compound & system & method & remark & result \\
\hline
clean Mo(110) & reaction Mo(CO)6 → Mo(CO)5* + CO* at a full inhibitor layer of bis(dimethylamino)dimethylsilane (bound by SiMe2(NMe2)2 → SiC6H17N2* + ½ H2; 2.0 per nm²), 1.54 nm² cell, gas at 10 Pa & transition-state theory on rev-vdW-DF2//r²SCAN+rVV10 & not checked against measurements; from a constrained structure, not a true saddle; the inhibitors move aside, over an unknown barrier; the top may be a constrained point on the way into the layer; with estimated vibrations & lg(r$_{net}$ / s⁻¹) per site, competing pathways excluded, T = 150 °C -8.7; lg(r$_{net}$ / s⁻¹) per site, competing pathways excluded, T = 250 °C -7.7; lg(r$_{net}$ / s⁻¹) per site, competing pathways excluded, T = 350 °C -6.9 \\
a-MoO$_{3}$ surface (4.1 OH nm⁻²) representing the native oxide of molybdenum & reaction O-H* + MoCl5 → O-MoCl4* + HCl at a full inhibitor layer of bis(dimethylamino)dimethylsilane (bound by SiMe2(NMe2)2 + H* → SiC4H12N* + C2H7N; 2.0 per nm²), 1.46 nm² cell, gas at 10 Pa & transition-state theory on HSE06-D3(BJ)//r²SCAN+rVV10 & not checked against measurements; from a constrained structure, not a true saddle; its electronic state is in doubt; one patch of a glass that a learned potential made; with estimated vibrations & log10 of the backward rate constant (s⁻¹) at 400 °C 11.5; log10 of the fraction of impinging molecules that react at 400 °C -4.1 \\
clean TiN(100) & tricarbonyl(cycloheptatriene)molybdenum adsorbed on a full inhibitor layer of 3-hexyne (bound by hexyne → C6H9* + ½ H2; 2.8 per nm²), 1.78 nm² cell, gas at 10 Pa & transition-state theory on rev-vdW-DF2//r²SCAN+rVV10 & not checked against measurements; with estimated vibrations & base-10 logarithm of the equilibrium fractional coverage of the intact adsorbate at 250 °C, without reactions -10.4 \\
a-Si$_{3}$N$_{4}$ surface bearing 4.3 NH$_{2}$ groups and 4.3 NH groups per nm² & reaction N-H* + SiCl4 → N-SiCl3* + HCl, 1.16 nm² cell, gas at 10 Pa & transition-state theory on rev-vdW-DF2//r²SCAN+rVV10 & this method missed its lab check on sticking probabilities; a lower path may exist; an adduct forms first, over the path's highest saddle; includes a surface proton's move; its edge-sharing tetrahedra may be unusually reactive; one patch of a glass that a learned potential made; the adsorbed by-product has given its proton to another atom; the slab has a lower form & lg(r$_{net}$ / s⁻¹) per site, competing pathways excluded, T = 150 °C 1.3; lg(r$_{net}$ / s⁻¹) per site, competing pathways excluded, T = 250 °C 1.0; lg(r$_{net}$ / s⁻¹) per site, competing pathways excluded, T = 350 °C 0.9; lg(r$_{net}$ / s⁻¹) per site, competing pathways excluded, T = 450 °C 0.8 \\